{"formula": "Cu2OF3", "sg": "R-3", "xc": "r²SCAN", "energy of formation [eV per atom]": -1.4}
{"formula": "rhombohedral Ba2NdSbO6", "sg": "R-3", "xc": "r²SCAN", "energy of formation [eV per atom]": -2.9}
{"formula": "Na2Zn(CO3)2", "sg": "R-3", "xc": "r²SCAN", "energy of formation [eV per atom]": -1.7}
{"formula": "monoclinic Rb5Sb4", "sg": "C2/m", "xc": "r2SCAN+rVV10", "energy of formation [eV per atom]": -0.6}
{"formula": "cubic Na3CrF6", "sg": "Fm-3m", "xc": "r2SCAN+U", "energy of formation [eV per atom]": -3.0}
{"formula": "orthorhombic Sb2O3", "sg": "Pnma", "experiment": "Sb4O6 (senarmontite, cubic, Fd-3m): formation enthalpy -336.8 kcal/mol, or -1.461 eV/atom", "xc": "r²SCAN", "energy of formation [eV per atom]": -1.4}
{"formula": "triclinic Li3MoO4", "sg": "P-1", "xc": "r²SCAN", "energy of formation [eV per atom]": -2.3}
{"formula": "AuCu3-type YIn3", "sg": "Pm-3m", "xc": "r²SCAN", "energy of formation [eV per atom]": -0.5}
{"formula": "hexagonal CaAuAs", "sg": "P-62m", "xc": "r²SCAN", "energy of formation [eV per atom]": -0.9}
{"formula": "monoclinic Li5BiO5", "sg": "C2/m", "xc": "HSE", "energy of formation [eV per atom]": -1.6}
{"formula": "trigonal KY2PS2", "sg": "P-3m1", "xc": "r²SCAN", "energy of formation [eV per atom]": -2.1}
{"formula": "hexagonal Zr6NiTe2", "sg": "P-62m", "xc": "r²SCAN", "energy of formation [eV per atom]": -0.7}
{"formula": "defect chalcopyrite CdGa2S4", "xc": "HSE", "energy of formation [eV per atom]": -0.8}
{"formula": "hexagonal Ag7Sn", "sg": "P-6m2", "xc": "r²SCAN", "energy of formation [eV per atom]": 0.0}
{"formula": "SrSn4As5", "sg": "R-3m", "xc": "r²SCAN", "energy of formation [eV per atom]": -0.3}
{"formula": "LiHfCuP2", "sg": "P3m1", "xc": "DFT-LDA", "energy of formation [eV per atom]": -0.8}
{"formula": "half-Heusler NbIrGe", "xc": "r²SCAN", "energy of formation [eV per atom]": -0.7}
{"formula": "monoclinic ScAlO3", "sg": "C2/m", "xc": "r²SCAN", "energy of formation [eV per atom]": -3.6}
{"formula": "rhombohedral BaCaTi2O6", "sg": "R3", "xc": "r²SCAN", "energy of formation [eV per atom]": -3.4}
{"formula": "cubic ScIrAl2", "sg": "Fm-3m", "xc": "GGA-PBE", "energy of formation [eV per atom]": -0.7}
{"formula": "hexagonal La2Th3Sn3B", "sg": "P63/mcm", "xc": "r2SCAN+rVV10", "energy of formation [eV per atom]": -0.7}
{"formula": "tetragonal CsAgTeBr", "sg": "P4/nmm", "xc": "r2SCAN+rVV10", "energy of formation [eV per atom]": -1.0}
{"formula": "CaF2", "sg": "Pnma", "experiment": "CaF2 (fluorite, Fm-3m): formation enthalpy -1219.6 kJ/mol (298.15 K)", "xc": "r2SCAN+rVV10", "energy of formation [eV per atom]": -4.3}
{"formula": "CePt5Si", "sg": "P4/mmm", "xc": "r²SCAN", "energy of formation [eV per atom]": -0.9}